Formula  Symmetry  Case  Functional  Remark  Result
Ta8MoGa2Sn  Cccm  (331) surface  DFT-r2SCAN  -  work function φ 4.03 eV
TlCu2TaTe4  Ama2  temperature: 600, bands: hse06, doping: 21  Boltzmann transport at a constant relaxation time (r2SCAN's bands fitted to HSE06's, with spin-orbit coupling)  -  thermopower at 600 K for electron doping of 10²¹ cm⁻³ within the constant scattering time approximation -97 μV/K; electron conductivity effective mass at n = 10²¹ cm⁻³ and 600 K 1.73 m₀; complexity factor N$_v$*K* for n-type doping of 10²¹ carriers/cm³ at 600 K 1.0; peak thermoelectric power factor (PF) for electrons at 600 K with a constant relaxation time of 10 fs 17.4 μW/(cm K²); peak thermoelectric power factor (PF) for electrons along the most favorable axis at 600 K with a constant relaxation time of 10 fs 20.5 μW/(cm K²); peak σS² along the most favorable axis relative to σS² along the least favorable axis at equal n-type doping (600 K) 1.3
Mg2WMoN4  P-6m2  (11-24) surface  DFT-r2SCAN  -  specific surface energy 3.14 J/m2
tetragonal BaLaNbVO$_6$  P$\bar{4}$2$_1$m, No. 113  -  r2SCAN, for the best-conducting or the mean polarisation  above a zero of ε1 at 0.81 eV that is too damped to count  lowest plasmon resonance energy (max-conductivity or avg. polarization) 13.39 eV
orthorhombic zinc silicon arsenide (ZnSiAs$_2$)  Pna2$_1$, No. 33  -  DFT-HSE06  -  total magnetic moment per atom 0.00 Bohr magnetons per atom
trigonal Rh$_3$Zn$_2$Si  P$\bar{3}$m1, No. 164  -  DFT-r2SCAN  -  shear modulus 94 GPa; Young's modulus 248 GPa
rhombohedral AgCu$_3$O$_2$  R$\bar{3}$m, No. 166  temperature: 900, bands: hse06, carriers: holes, doping: 19  strained cells' stresses (r2SCAN+U)  -  longitudinal modulus C$_L$ as entered in AMSET 102 GPa
PdMoO4  Cmmm  -  r2SCAN+U  -  total magnetic moment per atom 0.00 Bohr magnetons per atom
orthorhombic potassium cuprate(III) (KCuO$_2$)  Pmmm, No. 47  temperature: 300  Boltzmann equation in the hybrid HSE06  -  average lattice thermal conductivity at 300 K from the Boltzmann transport equation (HSE06) 10.90 W/m·K; HSE06-BTE phonon thermal conductivity at 300 K, minimised over all directions 2.44 W/m·K; ratio of largest to smallest principal lattice thermal conductivity at 300 K from the phonon Boltzmann equation at the HSE06 level 11.34; mean ratio of phonon linewidth to phonon frequency at 300 K from the Boltzmann equation with HSE06 force constants 4.06 %; relative coherence contribution to the lattice thermal conductivity at 300 K (BTE, HSE06) 2.61 %
monoclinic Y$_4$ZrRu$_2$N  C2/c, No. 15  spin-orbit: if heavy  DFT-r2SCAN  -  ρ(300 K) for 8 nm × 8 nm wire (r2SCAN, SOC-corrected where applicable) 98.4 μΩ-cm
rhombohedral NiBe$_2$  R3m, No. 160  -  DFT-r2SCAN  -  B$_0$ 164 GPa
tetragonal CaPt$_2$Si$_2$(102) slab  I4/mmm, No. 139  -  DFT-r2SCAN  -  specific surface energy 1.09 J/m2